Calculated properties

Task: estimate the r2SCAN+rVV10 result for the reaction O-H* + BCl3 → O-BCl2* + HCl (first ligand exchange) on α-cristobalite SiO2(101) with 4.9 single Si-OH groups per nm² (1.63 nm² cell) (remark: not checked against measurements).
Answer: E_ads of the unreacted molecule (negative = bound) -0.67 eV and energy change from the separated reactants to the separated products, at the energetically preferred site found -0.67 eV

Q: What does r2SCAN+rVV10 give for the reaction SiH2Cl2(g) → SiH2Cl* + Cl* (dissociative adsorption; the two halves go to facing atoms of two dimer rows) at whichever two nearby dimer atoms give the lowest path (bare Si and bare Si) on clean Si(001)-2×1 treated in a periodic cell of four dimers (1.18 nm² cell) (remark: not checked against measurements)?
A: The E_ads of the unreacted molecule (negative = bound) is -0.45 eV and the reaction energy at the most stable site found, from separated reactants to product is -2.38 eV.